## TiNb2Si6 (space group C222)
HSE03 results
density of states within about 0.4 eV of the Fermi energy: 0.236 states/eV per atom

## (101) V2Sn surface (space group I4/mmm, #139), slab thickness = 6.1 Å
HSE12 results
density of states within about 0.2 eV of the Fermi energy: 0.373 states/eV per atom